DFT results

formula & symmetry & functional & remark & result \\
\hline
Zn4SeS3 & R3m & r2SCAN meta-GGA & signs depend on the cell's orientation & electronic EO coefficient r$_{33}$^el -1.82 pm/V; electronic EO coefficient r$_{22}$^el -1.25 pm/V; electronic EO coefficient r$_{51}$^el 0.85 pm/V; electronic EO coefficient r$_{13}$^el 0.85 pm/V \\
WPdBaO$_{6}$ & P312 & r2SCAN meta-GGA & signs depend on the cell's orientation & electronic EO coefficient r$_{22}$^el -0.40 pm/V; electronic EO coefficient r$_{41}$^el 0.00 pm/V \\
MgZnS2 & I-42d & r2SCAN meta-GGA & signs depend on the cell's orientation & electronic EO coefficient r$_{41}$^el -0.89 pm/V; electronic EO coefficient r$_{63}$^el -0.91 pm/V \\
Ba2Nb2O7 & Cmc21 & r2SCAN meta-GGA & signs depend on the cell's orientation & electronic EO coefficient r$_{51}$^el -0.89 pm/V; electronic EO coefficient r$_{33}$^el -1.33 pm/V; electronic EO coefficient r$_{13}$^el -0.84 pm/V; electronic EO coefficient r$_{23}$^el 0.27 pm/V; electronic EO coefficient r$_{42}$^el 0.25 pm/V \\
TiIn$_{2}$ZnO$_{6}$ & R3 & r2SCAN meta-GGA & signs depend on the cell's orientation & electronic EO coefficient r$_{33}$^el 0.57 pm/V; electronic EO coefficient r$_{13}$^el 0.44 pm/V; electronic EO coefficient r$_{51}$^el 0.49 pm/V; electronic EO coefficient r$_{11}$^el -0.84 pm/V; electronic EO coefficient r$_{22}$^el 0.34 pm/V; electronic EO coefficient r$_{41}$^el 0.00 pm/V \\
SrNaP & P$\bar{6}$2m & r2SCAN and r2SCAN+rVV10 & signs depend on the cell's orientation & electronic EO coefficient r$_{11}$^el -1.53 pm/V \\
BeSO4 & I-4 & r2SCAN meta-GGA & signs depend on the cell's orientation & electronic EO coefficient r$_{63}$^el -0.48 pm/V; electronic EO coefficient r$_{41}$^el -0.48 pm/V; electronic EO coefficient r$_{13}$^el -0.10 pm/V; electronic EO coefficient r$_{51}$^el -0.10 pm/V \\
Sr$_{3}$GeSe$_{4}$ & Pmm2 & r2SCAN and r2SCAN+rVV10 & signs depend on the cell's orientation & electronic EO coefficient r$_{51}$^el 11.2 pm/V; electronic EO coefficient r$_{42}$^el 0.70 pm/V; electronic EO coefficient r$_{33}$^el 4.94 pm/V; electronic EO coefficient r$_{13}$^el 8.70 pm/V; electronic EO coefficient r$_{23}$^el 0.68 pm/V \\
quartz-type BPO4 & P3121 & r2SCAN meta-GGA & signs depend on the cell's orientation & electronic EO coefficient r$_{11}$^el -0.40 pm/V; electronic EO coefficient r$_{41}$^el 0.00 pm/V \\
CASN & P2$_{1}$ & r2SCAN meta-GGA & signs depend on the cell's orientation & electronic EO coefficient r$_{22}$^el 0.42 pm/V; electronic EO coefficient r$_{12}$^el -0.23 pm/V; electronic EO coefficient r$_{61}$^el -0.23 pm/V; electronic EO coefficient r$_{52}$^el 0.10 pm/V; electronic EO coefficient r$_{41}$^el 0.10 pm/V; electronic EO coefficient r$_{43}$^el -0.24 pm/V \\
Cd$_{2}$HgS$_{3}$ & Cmc2$_{1}$ & r2SCAN and r2SCAN+rVV10 & signs depend on the cell's orientation & electronic EO coefficient r$_{33}$^el 2.62 pm/V; electronic EO coefficient r$_{23}$^el -1.48 pm/V; electronic EO coefficient r$_{42}$^el -1.45 pm/V; electronic EO coefficient r$_{51}$^el -1.38 pm/V; electronic EO coefficient r$_{13}$^el -1.41 pm/V \\
BeCdTe$_{2}$ & Pmc2$_{1}$ & r2SCAN and r2SCAN+rVV10 & signs depend on the cell's orientation & electronic EO coefficient r$_{33}$^el -3.05 pm/V; electronic EO coefficient r$_{23}$^el 1.39 pm/V; electronic EO coefficient r$_{42}$^el 1.39 pm/V; electronic EO coefficient r$_{51}$^el 0.86 pm/V; electronic EO coefficient r$_{13}$^el 0.91 pm/V \\
SrGe$_{4}$O$_{9}$ & P321 & r2SCAN meta-GGA & signs depend on the cell's orientation & electronic EO coefficient r$_{41}$^el 0.00 pm/V; electronic EO coefficient r$_{11}$^el 0.06 pm/V \\
AlInSb$_{2}$ & P$\bar{4}$m2 & r2SCAN and r2SCAN+rVV10 & signs depend on the cell's orientation & electronic EO coefficient r$_{51}$^el 3.77 pm/V; electronic EO coefficient r$_{13}$^el 3.76 pm/V \\
Ga$_{2}$Zn$_{3}$CdAg$_{2}$S$_{8}$ & P1 & r2SCAN meta-GGA & signs depend on the cell's orientation & electronic EO coefficient r$_{11}$^el -1.80 pm/V; electronic EO coefficient r$_{31}$^el 0.64 pm/V; electronic EO coefficient r$_{21}$^el 0.69 pm/V; electronic EO coefficient r$_{62}$^el 0.67 pm/V; electronic EO coefficient r$_{53}$^el 0.63 pm/V; electronic EO coefficient r$_{23}$^el -0.33 pm/V \\
AgCNH$_{2}$S$_{2}$ & I$\bar{4}$2d & r2SCAN meta-GGA & signs depend on the cell's orientation & electronic EO coefficient r$_{41}$^el 1.86 pm/V; electronic EO coefficient r$_{63}$^el 1.66 pm/V \\
LiY(BH4)4 & P-42m & r2SCAN and r2SCAN+rVV10 & signs depend on the cell's orientation & electronic EO coefficient r$_{41}$^el -0.87 pm/V; electronic EO coefficient r$_{63}$^el -0.79 pm/V \\
gamma-lithium iodate & - & r2SCAN meta-GGA & signs depend on the cell's orientation & electronic EO coefficient r$_{33}$^el 1.93 pm/V; electronic EO coefficient r$_{51}$^el 2.31 pm/V; electronic EO coefficient r$_{23}$^el 1.60 pm/V; electronic EO coefficient r$_{42}$^el 1.86 pm/V; electronic EO coefficient r$_{13}$^el 2.03 pm/V \\
SnHfMg$_{2}$O$_{6}$ & R3 & r2SCAN meta-GGA & signs depend on the cell's orientation & electronic EO coefficient r$_{33}$^el 1.07 pm/V; electronic EO coefficient r$_{13}$^el -0.21 pm/V; electronic EO coefficient r$_{22}$^el -0.45 pm/V; electronic EO coefficient r$_{11}$^el 0.12 pm/V; electronic EO coefficient r$_{41}$^el 0.00 pm/V; electronic EO coefficient r$_{51}$^el -0.21 pm/V \\
Ga$_{2}$Zn$_{2}$O$_{5}$ & R3m & r2SCAN meta-GGA & signs depend on the cell's orientation & electronic EO coefficient r$_{33}$^el 0.09 pm/V; electronic EO coefficient r$_{22}$^el 0.33 pm/V; electronic EO coefficient r$_{13}$^el 0.00 pm/V; electronic EO coefficient r$_{51}$^el 0.00 pm/V \\
zinc sulfide & P3m1 & r2SCAN meta-GGA & signs depend on the cell's orientation & electronic EO coefficient r$_{33}$^el 1.55 pm/V; electronic EO coefficient r$_{13}$^el -0.72 pm/V; electronic EO coefficient r$_{51}$^el -0.72 pm/V; electronic EO coefficient r$_{22}$^el 0.00 pm/V \\
MgBaO$_{2}$ & P3$_{1}$21 & r2SCAN meta-GGA & signs depend on the cell's orientation & electronic EO coefficient r$_{11}$^el -0.88 pm/V; electronic EO coefficient r$_{41}$^el 0.00 pm/V \\
AlAg$_{2}$BS$_{4}$ & I$\bar{4}$ & r2SCAN meta-GGA & signs depend on the cell's orientation & electronic EO coefficient r$_{41}$^el -0.78 pm/V; electronic EO coefficient r$_{63}$^el -0.72 pm/V; electronic EO coefficient r$_{51}$^el 0.28 pm/V; electronic EO coefficient r$_{13}$^el 0.26 pm/V \\
WBa$_{2}$O$_{3}$F$_{4}$ & Cc & r2SCAN meta-GGA & signs depend on the cell's orientation & electronic EO coefficient r$_{33}$^el 0.76 pm/V; electronic EO coefficient r$_{23}$^el 0.58 pm/V; electronic EO coefficient r$_{31}$^el -0.28 pm/V; electronic EO coefficient r$_{21}$^el -0.12 pm/V; electronic EO coefficient r$_{53}$^el -0.23 pm/V; electronic EO coefficient r$_{42}$^el 0.51 pm/V \\